Q: What does r²SCAN give for trigonal copper gallium selenide (CuGaSe$_2$) (P3m1, no. 156) (using the CuInSe$_2$ cell parameters) (remark: doubtful)?
A: The avg. Fermi velocity v$_F$ is 2.442 10⁵ m/s.

Task: estimate the GGA-PBEsol result for ZrTiGe2Te2 (P4mm).
Answer: elastic stiffness c44 79.55 GPa, Poisson's ratio (Voigt–Reuss–Hill average) 0.226, speed of sound (longitudinal, polycrystalline) 5.033 km/s, transverse wave speed c$_T$ in a polycrystalline solid 2.995 km/s and θ$_D$^el 364.1 K

Q: What does PET-OMAD-S (machine-learned potential) give for tetragonal CuSrSeF (P4/nmm, no. 129) (-1% uniaxial deformation along [110]) (remark: without LO-TO splitting)?
A: The highest optical phonon frequency at Γ is 302 1/cm.

Task: estimate the PET-MAD-S 1.6 (machine-learned potential) result for tetragonal InZnRh$_2$ (P4/mmm, no. 123) (remark: without LO-TO splitting).
Answer: highest optical phonon frequency at Γ 204 1/cm

Task: estimate the GGA-PBEsol result for Sr2PdPt (R3m) (on the lattice of Sr2PdCu).
Answer: lowest q = 0 optical phonon frequency ν$_{opt}$ (minus sign if imaginary) 79.24 1/cm

Q: What does r²SCAN give for tetragonal InTi$_2$HfB (P4/mmm, no. 123) (remark: without LO-TO splitting)?
A: The highest optical phonon frequency at Γ is 670 1/cm.

Q: What does GGA-PBEsol give for monoclinic Y$_2$K$_2$Se$_3$S (Cm, no. 8) (remark: doubtful: it relaxed to a cell whose proportions differ from the given one's by over 8%)?
A: The electron effective mass is 0.62 m_0.

Task: estimate the HSE result for tetragonal ordered BeS$_{0.5}$Te$_{0.5}$ (I-42d, no. 122).
Answer: computed E$_{gap}$ 2.99 eV

Q: What does GGA-PBEsol give for Ca3Ga6BiSb2 (C2/m)?
A: The DOS near E$_F$ (about ±0.4 eV) is 0.415 states/eV per atom.

Q: What does BEEF-vdW give for cubic AuCaSrAs (F-43m, no. 216)?
A: The lowest q = 0 optical phonon frequency ν$_{opt}$ (minus sign if imaginary) is 67.31 1/cm.

Task: estimate the GGA-PBEsol result for orthorhombic Mo$_3$Ti$_5$ (Cmmm, no. 65).
Answer: bulk elastic modulus 161 GPa

Task: estimate the GGA-PBEsol result for β1-Cu3Al (Fm-3m) (-1% uniaxial strain along [001]) (remark: doubtful: the k-mesh, or the interpolation on it, may be too coarse).
Answer: strain-induced change in total energy 0.311 meV per atom and applied uniaxial stress (σ > 0 for tension) -0.450 GPa

Task: estimate the PET-OMAD-S (machine-learned potential) result for monoclinic ZnCdMgSe$_3$ (Cm, no. 8) (remark: without LO-TO splitting).
Answer: highest optical phonon frequency at Γ 282 1/cm

Task: estimate the r²SCAN result for Ag4Zn2Si2Se7S (P1).
Answer: Voigt–Reuss–Hill shear modulus 17.83 GPa, VRH Young's modulus 48.44 GPa, highest Γ-point phonon frequency of the simulation cell 472.5 1/cm, mixing energy relative to Ag$_2$ZnSiS$_4$ and Ag$_2$ZnSiSe$_4$ in the Pc structure 0.233 meV per atom, Poisson's ratio (Voigt–Reuss–Hill average) 0.358 and speed of sound (longitudinal, polycrystalline) 3.919 km/s

Task: estimate the LAK result for orthorhombic GaIn$_2$BSb$_2$P$_2$ (Pmm2, no. 25).
Answer: computed E$_{gap}$ 0.00 eV

Q: What does SevenNet-0 (machine-learned potential) give for trigonal Nb$_4$Ta$_2$C$_3$ (P3m1, no. 156)?
A: The bulk elastic modulus is 227 GPa.

Q: What does r²SCAN give for AlB2N3 (I-4m2) (+1% biaxial strain in the (001) plane, other dimensions held)?
A: The strain-induced change in total energy is 2.965 meV per atom and the average of the two in-plane principal stresses (tension taken as positive) is 7.026 GPa.

Task: estimate the r²SCAN result for trigonal RuInCsH$_6$ (P312, no. 149) (remark: without LO-TO splitting).
Answer: highest optical phonon frequency at Γ 1939 1/cm

Q: What does r²SCAN give for tetragonal TlNa$_2$PSe$_4$ (I-42m, no. 121)?
A: The formation energy is -0.73 eV atom⁻¹.

Q: What does GGA-PBEsol give for tetragonal B$_7$NP$_6$ (I-4m2, no. 119)?
A: The electron effective mass is 0.32 m_0.

Task: estimate the AM05 result for LaLuSi2O7 (C2) (on the lattice of YLuSi2O7).
Answer: computed E$_{gap}$ 4.97 eV

Task: estimate the HSE result for Cu2MgIn2Se5 (Cm).
Answer: computed E$_{gap}$ 0.90 eV

Q: What does rVV10 give for orthorhombic V$_3$ScO$_4$Cl$_4$ (Fmm2, no. 42)?
A: The net magnetic moment μ is 0.50 Bohr magnetons per atom.

Task: estimate the WC result for WC-type zirconium monotelluride (-0.75% uniaxial deformation along [11-20]) (remark: without LO-TO splitting).
Answer: highest optical phonon frequency at Γ 203 1/cm